Calculated properties

compound & symmetry & theory & result \\
\hline
U2LiKS5 & I4/mcm, No. 140 & DFT-r2SCAN & ΔE_hull 6 meV/atom; energy of cohesion 4.88 eV per atom; mass per unit volume 5.54 g/cc; ΔHf (incl. SOC) -1.759 eV per atom \\
GaSc3Li4S8 & R-3m, No. 166 & r2SCAN shifted to the HSE06 gap & theoretical energy difference ΔE (absorption onset minus band gap) 0.09 eV; optical absorption edge at 10 μm⁻¹ (direct transitions only) 3.14 eV; coefficient of direct absorption for 589 nm light 1.6 per μm; ideal PCE at 0.5 μm absorber thickness (direct transitions only) 22.3 % \\
cubic Sn2K2O3 & - & GW (G0W0@r2SCAN) & theoretical smallest direct band-gap energy Eg,dir 2.66 eV; renormalisation factor Z at the valence-band maximum 0.78; Z_CBM 0.80; theoretical band gap with SOC 2.50 eV; theoretical minimum direct band gap with spin-orbit coupling 2.53 eV \\
C2H2CuN3 & P-1, No. 2 & r2SCAN+SOC & SOC-corrected r2SCAN band gap 2.13 eV \\
Au2Na4AsP & Amm2, No. 38 & DFT-r2SCAN & ΔE_hull 0.0 meV/atom; energy of cohesion 2.76 eV per atom; mass per unit volume 5.62 g/cc; ΔHf (incl. SOC) -0.582 eV per atom \\
Y4SiAs2Se & I-4m2, No. 119 & DFT-r2SCAN & shear modulus μ 53.4 GPa; Young's modulus of elasticity 130 GPa; Poisson ratio 0.22; mass per unit volume 5.16 g/cc; bulk modulus (K) 78.4 GPa; universal anisotropy index A^U 0.58 \\
Ir3Sr2O9 & I23, No. 197 & DFT-r2SCAN & Bader volume averaged over Sr sites 17.6 Å³; Bader volume averaged over Ir sites 11.0 Å³; Bader volume averaged over O sites 13.0 Å³ \\
Zr4GeTe4 & C2/m, No. 12 & r2SCAN+rVV10 & dip position in the reflection spectrum 430 nm; dip reflectance 34 % \\